Computed values

Calculations on PuCo₂Si₂ (No. 69) (+1.5% uniaxial strain along [100]) with GGA-PBEsol yield a total magnetic moment per atom of 0.00 μB per atom.